DFT results

Task: estimate the DFT (r2SCAN) result for IrCa3Si3 (No. 44).
Answer: density 4.12 g/cc, formation energy with respect to competing phases 74 meV per atom, E_coh 4.58 eV per atom and N(EF) 0.47 per eV per atom

Task: estimate the DFT (r2SCAN) result for Al3Ag5 (No. 12).
Answer: density 7.82 g/cc, formation energy with respect to competing phases 19 meV per atom, E_coh 3.17 eV per atom and N(EF) 0.24 per eV per atom